Calculated properties

Task: estimate the LDA result for VTi2CN2(11-20) surface (P3m1, no. 156) (4.4 Å thick film).
Answer: vacuum work function 4.06 eV